r²SCAN predicts that a RbCuO2(100) slab [No. 63] (terminated by RbCuO2 over RbCuO2) has a vertical relaxation of surface copper (negative towards the centre of the slab) of -0.18 Å, a vertical relaxation of surface oxygen (negative towards the centre of the slab) of -0.21 Å and a vertical relaxation of surface rubidium (negative towards the centre of the slab) of 0.00 Å. r²SCAN predicts that an YAlSi(010) slab [No. 63] (terminated by half a plane of Al over Si) has a vertical relaxation of surface aluminum (negative towards the centre of the slab) of -0.34 Å. r²SCAN gives a Ba2Yb(BO3)2Cl(10-1) slab [No. 11] (terminated by Ba (out of BaO) over O, O (out of BaO) and B) a vertical relaxation of surface barium (negative towards the centre of the slab) of -0.08 Å. r²SCAN predicts that a Pd5SnAs(100) slab [No. 123] (terminated by half a plane of Pd2Sn over Pd3As) has a vertical relaxation of surface palladium (negative towards the centre of the slab) of -0.17 Å and a vertical relaxation of surface tin (negative towards the centre of the slab) of -0.12 Å. r²SCAN predicts that an AgPtGaO4(001) slab [No. 74] (terminated by half a plane of Ga over 2 O) has a vertical relaxation of surface gallium (negative towards the centre of the slab) of -0.16 Å. r²SCAN predicts that a FeHC5O4(11-1) slab [No. 12] (terminated by O over FeHC) has a vertical relaxation of surface oxygen (negative towards the centre of the slab) of 0.28 Å. r²SCAN predicts that the (110) surface of WFe4Pt [F-43m] (ending in half a plane of Fe over WFe2Pt) has a vertical relaxation of surface iron (negative towards the centre of the slab) of -0.06 Å. r²SCAN gives the (001) surface of YRuO3 [Pnma] (ending in 2 O over O) a vertical relaxation of surface oxygen (negative towards the centre of the slab) of -0.14 Å. r²SCAN predicts that a Ba4Cu3Ge20(110) slab [No. 223] (terminated by half a plane of BaCu over Ge) has a vertical relaxation of surface barium (negative towards the centre of the slab) of -0.56 Å and a vertical relaxation of surface copper (negative towards the centre of the slab) of -1.56 Å. r²SCAN gives a La2AgP2O(40-3) slab [No. 12] (terminated by P over O) a vertical relaxation of surface phosphorus (negative towards the centre of the slab) of -0.15 Å. r²SCAN gives an Y3IrO6(10-11) slab [No. 148] (terminated by half a plane of Ir over O and O) a vertical relaxation of surface iridium (negative towards the centre of the slab) of -0.96 Å. r²SCAN predicts that a Ba2ScO3F(100) slab [No. 107] (terminated by Ba2ScO3F over Ba2ScO3F) has a vertical relaxation of surface fluorine (negative towards the centre of the slab) of -0.31 Å and a vertical relaxation of surface scandium (negative towards the centre of the slab) of -0.12 Å.